single S atom interacting with a free-standing graphene sheet with one C vacancy; r2SCAN+rVV10 (remark: only between two bound sites, not for getting free); zero-point correction to the barrier to pass through the sheet from where it lands 0.00 eV